{"compound": "TiP-type zirconium monoarsenide", "system": "V_As^0 (site 1 of 2), 32-atom cell, Zr-rich", "method": "LDA", "remark": "doubtful: it includes the strain energy of another functional's geometry", "E_form [eV]": 1.89}
{"compound": "orthorhombic PdPtGe2(100)", "space_group": "Pmn2_1", "system": "5.5 Å film", "method": "PBE", "work function φ [eV]": 4.54}
{"compound": "CsCl-type cesium bromide", "measured": "electronic permittivity = 2.83, refractive index = 1.67 (at 3000 nm)", "method": "PBE", "mean high-frequency relative permittivity": 3.134, "directionally averaged long-wavelength refractive index": 1.770, "double refraction (n_e − n_o)": 0.000}
{"compound": "C", "system": "B substituting for C in a sheet, under +2% of biaxial strain in its plane, 3.12% B", "method": "HSE06", "remark": "doubtful", "total spin magnetic moment of the cell [μ_B]": 0.500, "largest local magnetic moment (spin contribution) [μ_B]": 0.033}
{"compound": "trigonal NiCoPd(11-20)", "space_group": "P3m1", "system": "5.3 Å film", "method": "PBE", "surface energy σ [J/m^2]": 1.79}
{"compound": "rhombohedral zinc germanium nitride(11-20)", "space_group": "R3m", "system": "9.7 Å film", "method": "LDA", "remark": "doubtful: it includes the strain energy of another functional's geometry", "surface energy σ [J/m^2]": 1.60}
{"compound": "tetragonal Cs2InAlBrCl5", "space_group": "I4mm", "method": "PBE", "E_form [eV per atom]": -1.60}
{"compound": "orthorhombic lithium metatitanate(010)", "space_group": "Immm", "system": "3.9 Å film", "method": "rigid-ion Morse (force field)", "surface energy σ [J/m^2]": 1.18}